Formula & Space group & Case & Functional & Remark & Result & measured \\
\hline
4H-SiC & P6$_3$mc & Ag$_{\mathrm{Si}}$, on the hexagonal site of Si, net spin 1 μB at charge -2 and 0 μB at charge -3, in a metastable form at charge -3 & DD-r²SCAN & - & transition level above valence band (-2/-3) 2.70 eV; transition level below conduction band (-2/-3) 0.80 eV & - \\
MgO & - & Hf$_{\mathrm{Mg}}$, in its lowest form at each charge & DFT-HSE06 & not checked against measurements & transition level above valence band (+2/+1) 5.56 eV; pressure coefficient of the transition level's height above the valence band (+2/+1) -8 meV/GPa; pressure coefficient of the transition level's depth below the conduction band (+2/+1) 72 meV/GPa & - \\
β-Si$_3$N$_4$ & - & Nb$_{\mathrm{Si}}$, net spin 0 μB at charge +1 and 1 μB at charge 0 & DD-r²SCAN & - & transition level above valence band (+1/0) 3.00 eV; transition level below conduction band (+1/0) 3.95 eV & - \\
CaF$_2$ & Fm$\bar{3}$m & N$_{\mathrm{i}}$ & DFT-HSE06 & a lower state may be missing; the host's gap may be too narrow; this method missed its lab check & transition level above valence band (+1/0) 3.83 eV; transition level below conduction band (+1/0) 5.61 eV; transition level above valence band (0/-1) 4.95 eV; transition level below conduction band (0/-1) 4.49 eV; transition level above valence band (-1/-2) 6.25 eV; transition level below conduction band (-1/-2) 3.20 eV & - \\
AlAs & - & (C$_{\mathrm{As}}$–V$_{\mathrm{As}}$) defect complex, in its lowest form at each charge & DFT-HSE06 & the pair may not be bound; not checked against measurements & transition level above valence band (0/-2) 1.69 eV; pressure coefficient of the transition level's height above the valence band (0/-2) -30 meV/GPa; pressure coefficient of the transition level's depth below the conduction band (0/-2) 9 meV/GPa & - \\
2H-MoSe$_2$ & - & Al$_{\mathrm{i}}$ & DD-RSH-CAM & a lower state may be missing; this method missed its lab check & transition level above valence band (+2/+1) 0.34 eV; transition level below conduction band (+2/+1) 1.05 eV & - \\
Si & - & Y$_{\mathrm{i}}$, net spin 1 μB at charge +2 and 2 μB at charge +1 & HISS & the spin is unsure; this method missed its lab check & transition level above valence band (+2/+1) 0.85 eV; transition level below conduction band (+2/+1) 0.57 eV & - \\
AlSb & - & Fe$_{\mathrm{i}}$ & DFT-HSE06 & a lower state may be missing; spin-orbit coupling matters here, and is left out; less sure for a partly filled d or f shell; this method missed its lab check & transition level above valence band (+1/0) 1.33 eV; transition level below conduction band (+1/0) 0.42 eV & - \\
corundum-type Ga$_2$O$_3$ & - & N$_{\mathrm{O}}$ & DD-RSH-CAM & the host's gap may be too wide; this method missed its lab check & transition level above valence band (0/-1) 3.26 eV; transition level below conduction band (0/-1) 2.64 eV & Ga2O3 (β, C2/m): defect level above the valence band = 0.165 eV (film, for N, acceptor) \\
α-Al$_2$O$_3$ & - & Hf$_{\mathrm{Al}}$, net spin 0 μB at charge +1 and 1 μB at charge 0 & HISS & this method missed its lab check & transition level above valence band (+1/0) 7.44 eV; transition level below conduction band (+1/0) 2.01 eV & - \\
diamond-cubic Ge & Fd-3m & Cu on Ge's site, net spin 2 μB at charge -1 and 1 μB at charge -2 & DD-r²SCAN & the spin is unsure; depends on the cell's size & transition level above valence band (-1/-2) 0.36 eV; transition level below conduction band (-1/-2) 0.34 eV & Ge (Fd-3m): defect level above the valence band = 0.33 eV (for Cu, acceptor, second of three levels), defect level below the conduction band = 0.26 eV (for Cu, acceptor, substitutional, 2-/3-, Hall vs temperature) \\
GeSi$_3$ & P$\bar{4}$m2 & B$_{\mathrm{Ge}}$, an ordered alloy & DD-RSH-CAM + a hydrogenic model with r²SCAN's band mass & this method missed its lab check & transition level above valence band (0/-1) 0.03 eV; transition level below conduction band (0/-1) 0.87 eV & - \\